Q: What does ωB97X-D3(BJ) give for an intermediate species formed as PtF6 and CH3CH2OH undergo gas-phase protonolysis to Pt(CH3CH2O)F5 and HF (triplet, whose only reacting bonds are the old Pt-F and the new H-F)?
A: The entropy difference ΔS vs. free reactants (298 K, 1 bar) is -97.0 J/(mol K), the total Hirshfeld charge of the reactant 1 fragment is -0.25 e and the total spin population on the atoms of the first reactant is 1.00.

Q: What does ωB97X-D3(BJ) give for the reactant complex of the gas-phase ligand exchange Co(EtCp)2 + AlH3 → CoH(EtCp) + AlH2(EtCp) (doublet)?
A: The entropy difference ΔS vs. free reactants (298 K, 1 bar) is -147.7 J/(mol K), the total Hirshfeld charge of the reactant 1 fragment is 0.21 e and the total spin population on the atoms of the first reactant is 1.00.

Q: What does ωB97X-D3(BJ) (ωB97X-V for some structures) give for the entrance-channel complex of the protolysis ReCl5(g) + HN(CH3)2(g) → Re(N(CH3)2)Cl4(g) + HCl(g) (triplet multiplicity)?
A: The entropy difference ΔS vs. free reactants (298 K, 1 bar) is -171.3 J/(mol K).

Q: What does ωB97X-D3(BJ) give for the reactant complex of the gas-phase oxidative addition Ru(chd)(CO)2 + HBr → RuH(chd)Br(CO)2 (singlet; chd: 1,3-cyclohexadiene)?
A: The entropy difference ΔS vs. free reactants (298 K, 1 bar) is -136.1 J/(mol K) and the total Hirshfeld charge of the reactant 1 fragment is -0.17 e.